Simulation summary

antipolar orthorhombic (Pbca) HfO2 doped with 6.25 cat.% In, charge-compensated by oxygen vacancies on 1.56% of the O sites, zero stress, one Hf30In2O63 special quasirandom structure (SQS) by r2SCAN+rVV10 (remark: not checked against measurements) → theoretical energy gap (counting any defect levels) 4.17 eV
rutile TiO2, (100) film clamped to the lattice of RhO2, space group Pnn2 by DFT-LDA (remark: not checked against measurements) → theoretical energy gap 1.97 eV
antipolar orthorhombic (Pbca) HfO2 with Ca on 3.12% of the cation sites and compensating vacancies on 1.56% of the O sites, clamped to the polar phase's (111) plane at +2% biaxial strain, in its own lowest orientation, one quasi-random Hf31CaO63 cell by HSE06 on r2SCAN+rVV10 geometries (remark: not checked against measurements) → theoretical energy gap (counting any defect levels) 5.81 eV
polar orthorhombic (Pca21) ZrO2 with Ce on 3.12% of the cation sites, stress-free, one quasi-random Zr31CeO64 cell by DFT (PBEsol) (remark: not checked against measurements) → theoretical energy gap (counting any defect levels) 2.12 eV
wurtzite AlN co-doped with Mg (8.33% of cation sites) and Zr (8.33% of cation sites), (0001) epitaxial film, +1% biaxial strain, alloy modeled by one Al40Mg4Zr4N48 SQS by HSE06 on r2SCAN+rVV10 geometries (remark: this method missed its lab check) → theoretical energy gap (counting any defect levels) 3.68 eV
silicon-doped ZrO2 in the polar Pca2_1 phase, Si on 6.25% of cation sites, epitaxially strained to the (111) plane of the polar phase at +1% biaxial strain, in its own lowest-energy orientation, single Zr30Si2O64 SQS by HSE06 on r2SCAN+rVV10 geometries (remark: not checked against measurements; the best-oriented polar phase is strongly distorted) → theoretical energy gap (counting any defect levels) 5.42 eV
perovskite SrTiO3 with 1 La for Sr and 1 Al for Ti in 4 formula units, lowest arrangement found, (001) film at +3% biaxial strain, space group P1 by HSE06 on r2SCAN+rVV10 geometries (remark: not checked against measurements; for one orientation of the dopants) → theoretical energy gap 3.76 eV
wurtzite AlN with Cr on 25% of the cation sites, stress-free, one quasi-random Al36Cr12N48 cell by HSE06 on r2SCAN+rVV10 geometries (remark: this method missed its lab check; a structure has almost no gap, so the k-mesh may be too coarse) → theoretical energy gap (counting any defect levels) 1.00 eV